crystal & space group & functional & other spins edge below the valence band top [eV] & other spins edge above the conduction band bottom [eV] \\
\hline
LaCu2PuO2S2 & P4mm & DFT (r2SCAN) & 0.98 & 0.78 \\
Ag2NiCoF7 & Imma, #74 & r2SCAN+U & 0.12 & 1.84 \\
MgCoMn3O8 & Cm & r2SCAN+U & 0.24 & 0.74 \\
Rb4UPu3S8 & R-3m, #166 & r2SCAN+rVV10 & 2.41 & 0.73 \\
Rb6Co3Cl14 & P1 & r2SCAN+U+rVV10 & 0.29 & 3.43 \\
Rb2MnPu2Se6 & C2/m, #12 & r2SCAN+rVV10 & 0.78 & 1.53 \\
Y6ZrO12 & R-3, #148 & DFT (r2SCAN) & 0.05 & 4.74 \\
Ca3Pu2ZrN6 & C2/m, #12 & DFT (r2SCAN) & 1.17 & 0.29 \\